Re segregated to the coincidence interface between Mo(110) and Ti(0001), energetically preferred site, coverage of one solute per 1.05 nm², surface cells matched 15:14, misorientation 0.4°, Ti in-plane strains 1.4% and -0.6% / DFT (r2SCAN) (remark: an idealized interface, with no sites tried inside the Ti; the partner has distorted; a lower, rearranged form isn't counted) / distance from the Re solute to the nearest Ti atom: 2.53 Å / distance from the Re solute to the nearest Mo atom: 2.66 Å / Voronoi volume VV of solute Re: 15.0 Å3